optB86b-vdW run on Si2Sb2TeSe5 (P1) finished: average volume per atom = 27.4 A^3/atom
r2SCAN meta-GGA run on Ge7STe6 (R-3m) finished: average volume per atom = 25.5 A^3/atom
PET-OMat-S (machine-learned potential) run on BeHgMnSe3 (Imm2) (remark: not the ground state) finished: Hill shear modulus = 19.58 GPa, Young's modulus (Voigt–Reuss–Hill average) = 52.31 GPa, Poisson's ratio (Hill) = 0.336, longitudinal wave velocity of the polycrystalline aggregate = 3.704 km s⁻¹, transverse acoustic velocity v_T in polycrystalline form = 1.843 km s⁻¹, θ_D from the mean sound velocity = 213.2 K
HSE06 hybrid DFT run on MgMoCu2 (P4/mmm) finished: electronic density of states near the Fermi level (within about 0.2 eV) = 0.371 states/eV per atom, Fermi velocity averaged over the Fermi surface = 6.405 10⁵ m/s
r2SCAN meta-GGA run on VTi3Si2Ge2 (Pmmm) finished: average volume per atom = 14.8 A^3/atom
r2SCAN meta-GGA run on TiAgAl (P63/mmc), lattice fixed to that of TiPdAl finished: lowest zone-centre optic mode frequency (negative when imaginary) = 85.94 1/cm
HSE06 hybrid DFT run on AuPd2Sn (I-4m2), lattice fixed to that of AuAg2Sn finished: theoretical energy gap = 0.00 eV
MACE-MPA-0 (machine-learned potential) run on Ga2AlP3 (P3m1), lattice fixed to that of Ga2AlAs3 (remark: without LO-TO splitting) finished: maximum zone-center phonon frequency (no LO-TO splitting) = 373 1/cm
MACE-MPA-0 (machine-learned potential) run on La3FeSb (P4mm) finished: heat of formation = -0.48 eV/atom
evGW0@r²SCAN run on CsRbLi3I5 (Cm) finished: theoretical energy gap = 6.17 eV
HSE06 hybrid DFT run on W2Al (I4/mcm) finished: electronic density of states near the Fermi level (within about 0.2 eV) = 0.359 states/eV per atom, Hill shear modulus = 121.8 GPa, Young's modulus (Voigt–Reuss–Hill average) = 315.6 GPa, single-crystal elastic constant C11 = 396.7 GPa, single-crystal elastic constant C12 = 221.1 GPa, single-crystal elastic constant C13 = 163.5 GPa
rVV10 run on SnPtS2Se2 (P-3m1), ε_biax = +2% in the (0001) plane, all other strains zero (remark: without LO-TO splitting) finished: maximum zone-center phonon frequency (no LO-TO splitting) = 288 1/cm
DFT (PBEsol) run on Cs4Cu4Te3Se (Cm), under uniaxial strain of -4.5% in the [100] direction, other dimensions fixed finished: energy difference ΔE with respect to the unstrained lattice = 6.002 meV/atom, σ (uniaxial, tension positive) = -1.120 GPa
r²SCAN+D3(BJ)-ATM run on RbLiWO4 (I-4) finished: theoretical energy gap = 5.61 eV
mBEEF run on YLaAl2O6 (R-3) finished: theoretical direct band gap = 4.926 eV
PET-OMAD-S (machine-learned potential) run on YPd2Ge2 (I4/mmm) (remark: without LO-TO splitting) finished: maximum zone-center phonon frequency (no LO-TO splitting) = 263 1/cm
DFT (PBEsol) run on BaGa2O4 (I41/a) finished: heat of formation = -1.99 eV/atom
r2SCAN meta-GGA run on CsNa2Au3Bi2 (R-3m) (remark: doubtful: the gap is so narrow that the bands may be inverted) finished: hole effective mass (harmonic mean over directions) = 0.080 m_e
HSE06 hybrid DFT run on TaPt2 (Cmcm), +4.5% shear strain between [001] and [100] finished: theoretical energy gap = 0.00 eV
DFT (PBEsol) run on WTa3C4 (Amm2) finished: average volume per atom = 13.5 A^3/atom
DFT (PBEsol) run on ScTiIr2 (Cmmm) finished: resistivity ρ at 300 K = 21.0 uOhm cm
WC run on Pd2Cu2Zn (I4/mmm), lattice fixed to that of Pd2Au2Zn finished: electronic density of states near the Fermi level (within about 0.2 eV) = 0.329 states/eV per atom
HSE06+BSE run on BCl3 (P63/m), at p = 2 GPa finished: E_b (lowest direct exciton) = 2.886 eV, lowest optically allowed excitonic transition energy = 5.009 eV, BSE refractive index at 589 nm = 1.835
DFT-LDA run on BeAg2PbTe4 (I-42m) finished: theoretical energy gap = 0.00 eV